We ran r2SCAN on AgBi$_3$S$_5$ (No. 12) (+1.5% biaxial strain parallel to (100)) and found that its electron effective mass is 0.30 electron masses.

When a sheet of Al2SeS (on the lattice of Ga2SeS) is calculated with PBEsol, the electron effective mass is 0.52 electron masses.

When antifluorite magnesium methanide (-1.5% biaxial strain parallel to (001)) is calculated with r2SCAN, the electron effective mass is 0.27 electron masses.

We ran r2SCAN+D3(BJ) on InGa$_2$Al$_3$As$_6$ (No. 156) (+1.6% axial strain in the [11$\bar{2}$0] direction) and found that its electron effective mass is 0.16 electron masses.

We ran LDA on cubic cadmium monosulfide (No. 216) (strained +0.75% in shear between [110] and [001]) and found that its electron effective mass is 0.10 electron masses. As measured, unstrained CdS (wurtzite, P63mc) has an electron mass of 0.208 m_e.

We ran LDA on RbIF (No. 139) and found that its electron effective mass is 0.64 electron masses.

When MgCd$_2$HgS$_4$ (No. 156) is calculated with r2SCAN, the electron effective mass is 0.15 electron masses.

When C$_{18}$H$_8$N$_4$O$_2$ (No. 12) (-1% axial strain in the [100] direction) is calculated with r2SCAN+D3(BJ)-ATM (remark: doubtful), the electron effective mass is 1.49 electron masses.